DFT results

Task: estimate the DFT-PBEsol result for a (100) film of TiIrAl2 (about 8 Å thick).
Answer: lattice constant a 3.885 Å, unit-cell parameter b 7.701 Å, mean nearest-neighbor separation 2.565 Å and distance between the outermost atomic planes 6.019 Å

Q: What does DFT-r2SCAN give for Cd substituting for Ti in rhombohedral BaTiO3 (space group R3m) (1 in 7)?
A: The lattice constant a is 5.744 Å, the unit-cell parameter c is 7.056 Å, the ⟨dNN⟩ (dopant site, 3-fold coordination) is 2.238 Å and the volumetric strain based on volume per atom is 3.430 %.

Task: estimate the DFT-r2SCAN result for hexagonal YZr3 (space group P63/mmc).
Answer: lattice constant a 6.698 Å, unit-cell parameter c 5.224 Å, density 5.931 g cm⁻³, mean nearest-neighbor separation 3.230 Å and shortest nearest-neighbor distance 3.209 Å

Q: What does DFT-r2SCAN give for trigonal Ag8Cu (space group P-31m)?
A: The lattice constant a is 4.967 Å and the unit-cell parameter c is 7.031 Å.

Task: estimate the DFT-r2SCAN result for tetragonal Hf3Fe2Cu (space group P4/mmm).
Answer: lattice constant a 3.115 Å, unit-cell parameter c 9.719 Å, density 12.51 g cm⁻³, mean nearest-neighbor separation 2.720 Å and shortest nearest-neighbor distance 2.705 Å

Task: estimate the DFT-HSE06 result for orthorhombic BaMgF4 (space group Cmcm).
Answer: lattice constant a 4.172 Å, unit-cell parameter b 14.55 Å and unit-cell parameter c 5.759 Å

Q: What does DFT-r2SCAN give for zirconium substituting for tantalum (next to 3 Nb and 5 W) in trigonal Ta3NbW8 (space group P3m1) (sublattice concentration 1/12)?
A: The lattice constant a is 4.540 Å, the unit-cell parameter c is 11.10 Å, the ⟨dNN⟩ (dopant site, 8-fold coordination) is 2.808 Å and the volumetric strain based on volume per atom is 0.313 %.

In experiments on RuSe2 (pyrite, Pa-3), the density is 8.25 g/cm³.
Q: What does HSE06+D3 give for RuSe2 (space group C2/m)?
A: The lattice constant a is 12.73 Å, the unit-cell parameter b is 3.554 Å, the unit-cell parameter c is 5.661 Å, the density is 7.154 g cm⁻³, the mean nearest-neighbor separation is 2.388 Å and the angle between the a and c axes of the conventional cell is 110.2 degrees.